## HfS3 (P21/m)
r2SCAN+rVV10 results
total magnetic moment per atom: 0.0 μB per atom

## CaCo2Si2 (I4/mmm, No. 139)
DFT-r2SCAN results
total magnetic moment per atom: 0.0 μB per atom

## NiIn2 (R-3m)
DFT-r2SCAN results
total magnetic moment per atom: 0.0 μB per atom

## KTbF4 (I4_1/amd, No. 141)
DFT-r2SCAN results
remark: 4f moments left out
total magnetic moment per atom: 0.0 μB per atom

## YRe2SiC (Cmcm)
DFT-r2SCAN results
total magnetic moment per atom: 0.0 μB per atom

## BaIr2P2 (I4/mmm, No. 139)
DFT-PBE results
total magnetic moment per atom: 0.0 μB per atom

## LiY2CI2 (P-3m1, No. 164)
DFT-r2SCAN results
total magnetic moment per atom: 0.0 μB per atom

## AcPdPbBi (P4/nmm, No. 129)
DFT-PBE results
total magnetic moment per atom: 0.0 μB per atom

## Gd2Co3P4 (P-4m2, No. 115)
DFT-r2SCAN results
remark: the magnetic order is undecided
total magnetic moment per atom: 1.6 μB per atom

## AgCd3Te4 (P-43m, No. 215)
DFT-PBE results
total magnetic moment per atom: 0.0 μB per atom

## RbCu2Si (P63/mmc)
r2SCAN+rVV10 results
total magnetic moment per atom: 0.0 μB per atom

## Li3(SO4)Br (P6_3mc, No. 186)
DFT-r2SCAN results
total magnetic moment per atom: 0.0 μB per atom

## TiIrGe (Pnma, No. 62)
DFT-r2SCAN results
total magnetic moment per atom: 0.0 μB per atom

## BaTaSbO5 (Pnma, No. 62)
DFT-r2SCAN results
total magnetic moment per atom: 0.0 μB per atom

## RaPdZn (P63/mmc)
DFT-r2SCAN results
total magnetic moment per atom: 0.0 μB per atom

## Cs2MgBeCl6 (P-3m1)
DFT-r2SCAN results
total magnetic moment per atom: 0.0 μB per atom

## NiBe4Al (F-43m, No. 216)
DFT-r2SCAN results
total magnetic moment per atom: 0.0 μB per atom

## Y5Pb3 (P6_3/mcm, No. 193)
DFT-PBE results
total magnetic moment per atom: 0.0 μB per atom

## indium(III) fluoride (InF3) (R-3c, No. 167)
r2SCAN+rVV10 results
total magnetic moment per atom: 0.0 μB per atom

## Co2PtCu (P-3m1, No. 164)
DFT-r2SCAN results
remark: the magnetic order is undecided
total magnetic moment per atom: 1.1 μB per atom

## barium zinc germanate (BaZnGeO4) (P6_3, No. 173)
r2SCAN+rVV10 results
total magnetic moment per atom: 0.0 μB per atom

## CdSb2O4 (Pbcn, No. 60)
r2SCAN+D4 results
total magnetic moment per atom: 0.0 μB per atom

## Th4CuAl7 (R-3m)
DFT-r2SCAN results
total magnetic moment per atom: 0.0 μB per atom

## Pd9P (P-62m)
DFT-r2SCAN results
total magnetic moment per atom: 0.0 μB per atom

## PbHfSi2O8 (Pmma, No. 51)
r2SCAN+rVV10 results
total magnetic moment per atom: 0.0 μB per atom

## scandium vanadate (ScVO4) (Cmcm, No. 63)
DFT-r2SCAN results
total magnetic moment per atom: 0.0 μB per atom

## sodium yttrium chloride (Na3YCl6) (Fddd, No. 70)
r2SCAN+rVV10 results
total magnetic moment per atom: 0.0 μB per atom

## KAg2Cu3S3 (Cmcm)
DFT-r2SCAN results
total magnetic moment per atom: 0.0 μB per atom

## CsRb3Zn2O3(O2) (Cm)
DFT-r2SCAN results
total magnetic moment per atom: 0.0 μB per atom